Computed values

formula	symmetry	system	functional	remark	result
orthorhombic Hf0.5Zr0.5O2(100)/amorphous Al2O3 stack	-	Hf atom (bonded to 6 O at 2.07 to 2.32 Å; 2.1 Å from the defect's centre; 1.1 Å into the orthorhombic Hf0.5Zr0.5O2 from the interface) at an O vacancy (charge 0; at the interface) in a stack	PBEsol ΔSCF on HSE06 geometries	atoms' shifts narrowly missed their lab check; one small model of the interface; the alloy is an ordered stand-in; the frozen core made Hf's shifts 21% too large in test molecules	ΔEB(Hf 4f) relative to the mean defect-free o-Hf0.5Zr0.5O2 line -0.53 eV; initial-state effect on the Hf 4f core-level shift relative to the mean Hf 4f line of defect-free orthorhombic Hf0.5Zr0.5O2 -0.10 eV; final-state relaxation contribution to the Hf 4f binding energy shift relative to the average for atoms inside pristine orthorhombic Hf0.5Zr0.5O2 -0.43 eV
OsAl	Pm-3m, no. 221	freestanding 0.45-nm-thick (100)-oriented thin film, 3 atomic layers, both faces Al-terminated, 300 K, current along [010]	RPBE on rescaled r²SCAN geometries	not checked against measurements; the relaxation wasn't fully converged	ballistic conductance per unit width at E − EF = -0.2 eV 3.96 G₀/nm; ballistic conductance per unit width at E − EF = -0.1 eV 4.06 G₀/nm; ballistic conductance per unit width at E − EF = +0.1 eV 3.52 G₀/nm; ballistic conductance per unit width at E − EF = +0.2 eV 3.66 G₀/nm
a-GaZnO (Ga:Zn = 5:1)	-	O atom (neighbours Ga at 1.81 Å (which has 4 O), Ga at 1.88 Å (4 O), Ga at 1.88 Å (5 O)), defect-free, quenched sample 5	HSE06 ΔSCF on r²SCAN geometries	not checked against measurements; a learned potential made the glass	EB(O 1s) − ⟨EB(O 1s, defect-free film)⟩ 0.18 eV
substitutional Ga on the Si site near the interface of SiO2 on the polar faces of Al0.25Ga0.75N	-	1.8 Å into the amorphous SiO2 from interface 1, the metal face, (0001), of Al0.25Ga0.75N against SiO2, at a site bonded to 4 O, Fermi level at the VBM of Al0.25Ga0.75N, against α-Ga and Si	HSE06 hybrid DFT	one site in one model; a hybrid's energy for a metal is a doubtful reference; not checked against measurements	ΔHf (q = +1) 4.46 eV; ΔHf (q = 0) 5.20 eV; ΔHf (q = -1) 6.18 eV
rock-salt MgO	-	Co on the Mg site, charge +2, spin 1/2, about D3d symmetry, nucleus: O with 1 Co at 1.92 Å and 5 Mg at 2.13 to 2.36 Å, 1.92 Å from the atom with the most spin, mean of 6 alike	PBEsol on HSE06 geometries	a mean over unlike nuclei or directions; another electronic state than HSE06's	Fermi contact hyperfine coupling a_iso of ¹⁷O -1.88 MHz; axial component of the ¹⁷O hyperfine tensor, (A∥ − A_iso)/2 4.67 MHz; quadrupolar coupling constant χ of oxygen-17 -5.78 MHz; N↑ − N↓ in the atom's Voronoi cell 0.019 electrons
cubic diamond (C)	-	substitutional Ni dopant, charge +2, no free-carrier scattering, 1e20 defects/cm³	HSE06 (partly with r²SCAN force constants) + T-matrix and Boltzmann transport	the same calculation in r2SCAN missed its lab check on dopants that give free carriers; from a small supercell, whose images affect the defect strongly	kL (T = 300 K, boundary scattering length 20 nm) 64.4 W/(m·K); kL (T = 300 K, boundary scattering length 100 nm) 179 W/(m·K); kL (T = 300 K, boundary scattering length 1000 nm) 357 W/(m·K)
single Ni adatom at a type-A step edge (square microfacet) of Au(111)	-	-	RPBE	the same calculation in r2SCAN+rVV10 missed its lab check on metal adatoms	adatom binding energy at the foot of the step, relative to the free atom (negative if bound) -3.149 eV
bare (110)-oriented surface of rutile-structured TiO2	-	C atom (in C5H7O2; bonded to 3 H and C; one of 2 alike) of reacted acetylacetone (enol) (split into C5H7O2 (on Ti) and H (on O)), coverage 0.87 per nm²	HSE06 ΔSCF on r²SCAN+rVV10 geometries	other products may be lower	BE(C 1s) relative to E_vac of the surface prior to adsorption (single-line experimental calibration) 290.92 eV
asymmetric-dimer Si0.5Ge0.5(100)-p(2×2) dosed from the pristine state to 9.8 adsorbed Cl per nm²	-	reaction 1/2 Cl2(g) → Cl(surface), 1.23 nm² cell	RPBE//r²SCAN+rVV10	r2SCAN+rVV10 missed its lab check on metals; a rebuilt layer, which a real surface needn't reach; one random arrangement of the alloy	integral reaction energy at this coverage, averaged from zero coverage -1.72 eV; mean differential reaction energy over the coverage step from 8.2 per nm² to this coverage -1.13 eV
(111)-oriented CaF2 surface	-	ligand transfer F* + TiCl4 → Cl* + TiFCl3, which hands Cl to a top Ca atom (originally bonded to 7 F), 1.52 nm² cell	transition-state theory on rev-vdW-DF2//r²SCAN+rVV10	r2SCAN+rVV10 missed its lab check on barriers; a higher saddle may lie on the way	base-10 logarithm of the forward rate per unoccupied site in s⁻¹, from the gas at 1 Torr, 150 °C -0.2; base-10 logarithm of the forward rate per unoccupied site in s⁻¹, from the gas at 1 Torr, 250 °C -0.2; base-10 logarithm of the forward rate per unoccupied site in s⁻¹, from the gas at 1 Torr, 350 °C -0.2; log10(k/s⁻¹) from the adsorbed state at 150 °C 2.7; log10(k/s⁻¹) from the adsorbed state at 250 °C 4.4; log10(k/s⁻¹) from the adsorbed state at 350 °C 5.5
antipolar orthorhombic (Pbca) Hf0.5Zr0.5O2 with Ba on 6.25% of the cation sites and Ta on 12.5% of the cation sites	-	stress-free, one quasi-random Hf13Zr13Ta4Ba2O64 cell	DFT-LDA	not checked against measurements	smallest of the three pseudocubic lattice parameters 5.000 Å; length of the middle pseudocubic axis 5.044 Å; length of the longest pseudocubic cell edge 5.224 Å
cubic Y2O3	-	Zn on the Y site, on the Y site with 6 O neighbours at a mean 2.28 Å, net spin 1 μB at charge -2 and 0 μB at charge -3	DD-r²SCAN	it has rearranged away from the named sites; one charge is never the lowest (negative U)	configuration coordinate displacement ΔQ for the -2/-3 transition 3.70 amu^½ Å; maximum atomic displacement between charge states -2 and -3 0.57 Å